DFT results

optB88-vdW//r2SCAN+rVV10 gives the reaction [C2H3O2]* + Ru(cymene)(chd) → [C2H3O2]Ru(cymene)* + chd (Ru(cymene)(chd) = (1,3-cyclohexadiene)(p-cymene)ruthenium) at a full inhibitor layer of acetic acid (bound by AcOH + NH2* → C2H3O2* + NH3; 4.3 per nm²), less one molecule per cell, on NH2/NH-terminated amorphous Si3N4 (4.3 NH2/nm², 4.3 NH/nm²) (A = 1.16 nm² per cell) (remark: not checked against measurements; its edge-sharing tetrahedra may be unusually reactive; one patch of a glass that a learned potential made; the slab has a lower form) an E(separated products) − E(separated reactants) of 1.08 eV.

r2SCAN+rVV10 gives the reaction Cl* + H* → HCl(g) (recombinative desorption) at neighbouring atoms of two dimers in one row (Ge-Cl and Ge-H) on otherwise H-covered Si(001)-2×1, with its top two layers of Ge (A = 2.36 nm² per surface cell) (remark: not checked against measurements) a reaction energy to the separated products of 2.42 eV, a ΔE_rxn (adsorbed products, before desorption) of 2.07 eV and an energy of desorption of the gaseous product of 0.35 eV.

rev-vdW-DF2 gives the reaction Ir(cyclo[CCHCHCHCH])(CO)2* → Ir(CO)2* + cyclo[CCHCHCHCH]* on Si-terminated IrSi(011) (axes b < a < c) (remark: this method puts whole depositions too far uphill) a reaction energy at infinite separation of the adsorbed species of -0.21 eV.

optB88-vdW//rev-vdW-DF2 predicts that decomposition of surface-bound RuCl2(CO)2 to RuCl2(CO)* and CO* on Ru/Si-terminated CsCl-type RuSi (110) (remark: this method puts whole depositions too far uphill) has a reaction energy at infinite separation of the adsorbed species of 0.02 eV.

rev-vdW-DF2//r2SCAN+rVV10 predicts that the reaction O-H* + O-GaEt2* → (O)2GaEt* + C2H6 (later ligand exchange; following O-H* + GaEt3 → O-GaEt2* + C2H6; the grafted Ga is bonded to one O and one OH of the surface) on OH-terminated α-Al2O3(0001) with a bridging-OH coverage of 15.3 per nm² (A = 1.37 nm² per surface cell) (remark: not checked against measurements) has a reaction energy to the separated products of -0.34 eV, a reaction energy to the separated products at the best site found of -0.77 eV, a ΔE_rxn (adsorbed products, before desorption) of -0.61 eV and an energy of desorption of the gaseous product of 0.28 eV.

RPBE//r2SCAN+rVV10 predicts that the reaction Mg (adatom) + Ga (top layer) → Mg (top layer) + Ga (adatom) (an adatom's exchange into the top layer) on clean GaN (10-10) (A = 1.32 nm² per surface cell) (remark: not checked against measurements) has a reaction energy (negative = exothermic) of -1.04 eV.

RPBE//rev-vdW-DF2 gives the reaction Mo((CH3)3CN)(N(CH3)2)2* → Mo((CH3)3CN)(N(CH3)2)* + N(CH3)2* on Mo(321) (remark: this method puts whole depositions too far uphill; a ligand is bound by another atom than usual) a reaction energy at infinite separation of the adsorbed species of -1.74 eV.

r2SCAN on r2SCAN+rVV10 geometries gives the reaction Si-Si + HCl → Si-Cl + H-Si of one molecule with one Si-Si bond in a-SiC:H with 42 at.% H (modeled as Si40C44H60) (single representative site, bond length 2.4 Å, nearest neighbors 1 H, 1 C and 2 Si for the attacked Si and 3 C and 1 Si for the leaving Si, whose other bonds lie at 89°, 111° and 119° to the breaking bond) (remark: the same calculation in r2SCAN+rVV10 missed its lab check on reaction energies; the glass is a bond-switching model) an energy of the product minus that of the free molecule plus the empty glass of 0.85 eV.

optB88-vdW//rev-vdW-DF2 predicts that the reaction Ti(NH2)I* + H* → Ti(NH2)* + HI* on N/Ti-terminated TiN(100) (remark: this method puts whole depositions too far uphill) has a reaction energy at infinite separation of the adsorbed species of 2.74 eV.

RPBE//r2SCAN+rVV10 predicts that the reaction OH* → O* + H* (decomposition of an adsorbed fragment; the group's H moves to a surface N atom that is three or more bonds from its site, and its O atom bonds to a surface Ga atom that is two bonds from its site) at two bonded surface atoms (Ga-OH and N-H) on otherwise clean GaN(10-10) surface (A = 1.32 nm² per surface cell) (remark: not checked against measurements) has a reaction energy (negative = exothermic) of 0.74 eV and a ΔEr (product at best site found) of 0.32 eV.

optB88-vdW//rev-vdW-DF2 predicts that the reaction dmpd* → CH3C(CH2)CHC(CH2)CH2* + H* on Ru(10-15) (dmpd: 2,4-dimethylpentadienyl) (remark: not checked against measurements) has a reaction energy at infinite separation of the adsorbed species of 0.03 eV.

ωB97M-V//r2SCAN+rVV10 gives the reaction OH* + OctSH → C8H17S* + H2O (OctSH = 1-octanethiol) on amorphous SiO2 with 4.1×10¹⁴ OH/cm² (A = 2.90 nm² per cell) (remark: not checked against measurements; one patch of a glass that a learned potential made; the slab has a lower form) a reaction energy to the adsorbed products, relative to the separated reactants of -0.63 eV, an E(separated products) − E(separated reactants) of -0.13 eV and an energy required to desorb the gaseous product of 0.50 eV.

rev-vdW-DF2 gives Ti(CH3)Cl3* + AlCl3* -> Ti(CH3)Cl2* + AlCl4* on γ-TiAl(110) with Al termination (remark: this method puts whole depositions too far uphill) a reaction energy at infinite separation of the adsorbed species of 0.73 eV.

r2SCAN+rVV10 gives the reaction AlMe2(OiPr) → AlMe(OiPr)* + Me* (AlMe2(OiPr) = isopropoxodimethylaluminium) on clean (111) surface of copper (A = 0.88 nm² per cell) (remark: not checked against measurements) a reaction energy to the adsorbed products, relative to the separated reactants of -1.48 eV.

rev-vdW-DF2 gives Al(CH3)* dissociation into Al* and CH3* on Rh(111) (remark: this method puts whole depositions too far uphill) a reaction energy at infinite separation of the adsorbed species of 0.56 eV.

r2SCAN+rVV10//rev-vdW-DF2 gives the reaction CHNH* → CH* + NH* on Si-terminated TaSi2(10-12) (remark: not checked against measurements; the surface itself rearranges) a reaction energy at infinite separation of the adsorbed species of -1.35 eV.